Computed values

NaTl2TiCl6 (space group No. 2)
functional: r2SCAN+U+rVV10
ΔE to next VB (same spin): 1.41 eV